DFT results

the gas-phase dissociative ionization e⁻ + TiCl(NMe2) → TiCl⁺ + NMe2 + 2 e⁻ | r2SCAN-D4//ωB97X-D3(BJ) (remark: not checked against measurements) | thermodynamic energy threshold E_thr at 0 K 10.68 eV
wurtzite-type ZnO with magnesium substituted on 33.3% of the cation sites, (0001) film, biaxial strain ε = 0%, one Zn32Mg16O48 quasirandom cell, lowest-lying unconstrained +P to −P path found, 48 f.u. | r2SCAN+rVV10 | cell volume per cation at the saddle point 23.79 Å3 | c/a ratio at the transition state 1.617 | theoretical VBM–CBM gap (at the transition state) 2.01 eV
gas-phase dissociative electron attachment e⁻ + Mo(allyl)(CO) → Mo(allyl)⁻ + CO | r2SCAN-D4//ωB97X-D3(BJ) (remark: not checked against measurements; a ground state's spin is unsure) | thermodynamic energy threshold E_thr at 0 K 1.18 eV
the gas-phase dissociation AsH(OMe)⁺ → As(OMe)⁺ + H | ωB97M-V//ωB97X-D3(BJ) (remark: not checked against measurements) | dissociation energy (T = 0 K) 2.88 eV
loss of O⁻ from SnOI on gas-phase electron attachment to leave neutral SnI | ωB97M-V//ωB97X-D3(BJ) (remark: not checked against measurements) | thermodynamic energy threshold E_thr at 0 K 1.86 eV
Σ75 (7-51)[11-2] symmetric tilt grain boundary in bcc Mo | DFT (r2SCAN) (remark: this method missed its lab check) | grain boundary energy per unit area 2.057 J m⁻² | excess volume divided by interface area, δV 0.20 Å
gas-phase dissociative electron attachment e⁻ + MoOCl(OEt) → MoO(OEt) + Cl⁻ | PBE0-D3(BJ)//ωB97X-D3(BJ) (remark: not checked against measurements) | thermodynamic energy threshold E_thr at 0 K 0.79 eV
TaCl* + NH2* formation from Ta(NH2)Cl* on the (10-11) plane of ε-TaN with a terminating N layer | harmonic transition-state theory on RPBE//rev-vdW-DF2 | log10 k_f(200 °C) in s⁻¹ 6.0 | log10 k_f(300 °C) in s⁻¹ 7.2 | log10 k_f(400 °C) in s⁻¹ 8.1 | common logarithm of the rate constant of the back reaction in s⁻¹ per site, at 300 °C and unit coverages 6.7
gaseous Zn(OMe)⁺, cation of: methoxozinc | ωB97M-V//ωB97X-D3(BJ) (remark: the ion is at best metastable) | multiplicity of the most stable spin state 1
NH2⁻ + PH fragmentation channel in DEA to gaseous PH(NH2) | PBE0-D3(BJ)//ωB97X-D3(BJ) (remark: not checked against measurements; a structure keeps a stray imaginary mode) | thermodynamic energy threshold E_thr at 0 K 2.75 eV
zinc-blende Si0.5Ge0.5 (space group F-43m), interstitial carbon atom, an ordered alloy, charge +1, spin 1/2, about C2v symmetry, nucleus: Si with 4 Ge at 2.38 to 2.40 Å, 6.94 Å from the atom with the most spin, mean of 4 alike | r2SCAN on HSE06 geometries (remark: sensitive to the k-mesh; the isotropic part lacks core polarization) | isotropic part of the ²⁹Si hyperfine tensor -4.50 MHz | b(²⁹Si) (A∥ = a + 2b) -0.14 MHz
amorphous In-Ga-Zn oxide (In:Ga:Zn = 4:2:3), Zn atom (bonded to 4 O; 2.72 Å from the defect) at an O vacancy holding one H (charge -1; as H on metal; the missing O was bonded to 3 In; nearest metals In at 1.4 Å, In at 2.1 Å, In at 2.3 Å, Zn at 2.9 Å and Zn at 3.3 Å) | HSE06 on r2SCAN geometries (remark: such values missed their lab check; a learned potential made the glass; it may ionize in a larger cell; metals trap two of the electrons, and in HSE06 such forms are almost never as stable as charge +1) | ⁶⁷Zn C_Q -18.8 MHz